DFT results

a 2-atom Pt cluster on Si(100)-(2×1), with one H on each dimer atom (lowest form found, including any reaction with the surface) was studied in r²SCAN+rVV10 (remark: an atom lies within the surface; the lowest form lies wholly beneath the top layer; it reacts with the surface, and a lower structure may well be missing), where its shortest Pt-Pt distance in the cluster equals 2.92 Å and its E_adh, frozen free-cluster reference (positive = bound) equals 8.91 eV.